Computed values

With r²SCAN, we obtain for the C–F complex (C_{O}–Fᵢ) in α-quartz silica (charge -1, C1 symmetry, local vibrational mode: the only one, shared by the defect's F and C, in a phonon gap) (remark: its lab check passed, but had no case like this) a change in harmonic wavenumber when the defect's carbon-12 atom is replaced by carbon-13 of -21.9 cm^-1.